We ran PBEsol on La2PbHfO6 in R3 and found that its threshold energy for strong absorption (10 per micrometer) is 3.273 eV, its R at 589 nm is 17.87 %, its 589 nm refractive index is 2.465, its 589 nm extinction coefficient is 0.000, its 193 nm refractive index is 2.180 and its 193 nm extinction coefficient is 1.456. We ran TASK on ScAl3N4 in #215 and found that its threshold energy for strong absorption (10 per micrometer) is 5.342 eV, its R at 589 nm is 12.98 %, its 589 nm refractive index is 2.126, its 589 nm extinction coefficient is 0.000, its 193 nm refractive index is 2.708 and its 193 nm extinction coefficient is 1.236. We ran r²SCAN on AuGa2PSe2 in #119 (keeping the AgGa2PSe2 lattice) and found that its threshold energy for strong absorption (10 per micrometer) is 1.474 eV, its R at 589 nm is 29.46 %, its 589 nm refractive index is 3.243, its 589 nm extinction coefficient is 0.621, its 193 nm refractive index is 2.284 and its 193 nm extinction coefficient is 2.219. We ran AK13 on CdZn3O4 in #166 (biaxially strained by +2% in the (0001) plane) and found that its threshold energy for strong absorption (10 per micrometer) is 3.028 eV, its R at 589 nm is 16.00 %, its 589 nm refractive index is 2.332, its 589 nm extinction coefficient is 0.041, its 193 nm refractive index is 2.172 and its 193 nm extinction coefficient is 0.794. We ran PBEsol on Cu3AgZn2Si2Te8 in #5 (biaxially strained by -0.5% in the (010) plane) and found that its threshold energy for strong absorption (10 per micrometer) is 1.231 eV, its R at 589 nm is 34.16 %, its 589 nm refractive index is 3.579, its 589 nm extinction coefficient is 0.881, its 193 nm refractive index is 1.431 and its 193 nm extinction coefficient is 2.244. When ZnSnSSe in #186 is calculated with MS0, the threshold energy for strong absorption (10 per micrometer) is 2.171 eV, the R at 589 nm is 29.38 %, the 589 nm refractive index is 3.320, the 589 nm extinction coefficient is 0.376, the 193 nm refractive index is 1.803 and the 193 nm extinction coefficient is 1.806. When MgCd3SeTe3 in #156 (biaxially strained by -3.6% in the (0001) plane) is calculated with HSEsol, the threshold energy for strong absorption (10 per micrometer) is 3.062 eV, the R at 589 nm is 21.77 %, the 589 nm refractive index is 2.745, the 589 nm extinction coefficient is 0.102, the 193 nm refractive index is 1.892 and the 193 nm extinction coefficient is 2.093. We ran mBEEF on Sc4In3N7 in #139 and found that its threshold energy for strong absorption (10 per micrometer) is 2.932 eV, its R at 589 nm is 28.02 %, its 589 nm refractive index is 3.236, its 589 nm extinction coefficient is 0.203, its 193 nm refractive index is 2.427 and its 193 nm extinction coefficient is 1.603. When 2H-tungsten ditelluride (+1.5% strain along [11-20], no Poisson relaxation) is calculated with HSE06 (remark: doubtful), the threshold energy for strong absorption (10 per micrometer) is 1.672 eV. We ran HSE06 on Ba3CdO4 in Amm2 (on the lattice of Ba3PbO4) and found that its threshold energy for strong absorption (10 per micrometer) is 3.489 eV, its R at 589 nm is 12.37 %, its 589 nm refractive index is 2.084, its 589 nm extinction coefficient is 0.027, its 193 nm refractive index is 2.124 and its 193 nm extinction coefficient is 0.315. When KBiTi2O6 in #146 is calculated with revTPSS, the threshold energy for strong absorption (10 per micrometer) is 3.270 eV, the R at 589 nm is 21.77 %, the 589 nm refractive index is 2.749, the 589 nm extinction coefficient is 0.000, the 193 nm refractive index is 1.915 and the 193 nm extinction coefficient is 1.696. We ran PBEsol on CuBSSe in #9 (biaxially strained by +1.6% in the (100) plane) and found that its threshold energy for strong absorption (10 per micrometer) is 2.602 eV, its R at 589 nm is 32.31 %, its 589 nm refractive index is 3.634, its 589 nm extinction coefficient is 0.041, its 193 nm refractive index is 2.649 and its 193 nm extinction coefficient is 1.844. When lithium arsenate in #218 (biaxially strained by +1.5% in the (001) plane) is calculated with PBEsol, the threshold energy for strong absorption (10 per micrometer) is 4.692 eV, the R at 589 nm is 8.896 %, the 589 nm refractive index is 1.850, the 589 nm extinction coefficient is 0.000, the 193 nm refractive index is 1.934 and the 193 nm extinction coefficient is 0.764. When Mg2Ta2O7 in C2/m (-1.5% uniaxial strain along [100]) is calculated with DD-r²SCANH, the threshold energy for strong absorption (10 per micrometer) is 7.446 eV, the R at 589 nm is 7.672 %, the 589 nm refractive index is 1.766, the 589 nm extinction coefficient is 0.000, the 193 nm refractive index is 2.044 and the 193 nm extinction coefficient is 0.000. We ran TASK on Mg2Ge5ZnO8 in #99 (at 2 GPa) and found that its threshold energy for strong absorption (10 per micrometer) is 3.592 eV, its R at 589 nm is 16.23 %, its 589 nm refractive index is 2.349, its 589 nm extinction coefficient is 0.011, its 193 nm refractive index is 2.105 and its 193 nm extinction coefficient is 1.221. We ran evGW0@r²SCAN on B8 barium oxide (under biaxial strain of -2.4% in the (11-20) plane, other dimensions fixed) and found that its threshold energy for strong absorption (10 per micrometer) is 5.140 eV, its R at 589 nm is 11.79 %, its 589 nm refractive index is 2.046, its 589 nm extinction coefficient is 0.000, its 193 nm refractive index is 2.554 and its 193 nm extinction coefficient is 0.857. Experiment gives unstrained BaO (rock-salt, Fm-3m) a refractive index of 1.98 (at 589 nm).